DFT results

compound & space group & system & theory & mean outward shift of the defect site's first shell of neighbours [Å] & largest shift of a host atom [Å] \\
\hline
ordered Hf₀.₅Zr₀.₅SiO₄ & I4̄m2 & neutral Hf-on-Si antisite (HfSi) (site 2 of 2), 36-atom simulation cell & PBE & 0.236 & 0.256 \\